[DFT-LDA] monoclinic NbP2Ta [Pm] (remark: doubtful: it includes the strain energy of another functional's geometry): energy of mixing from TaP and NbP in the Cmcm structure = -2.923 meV/atom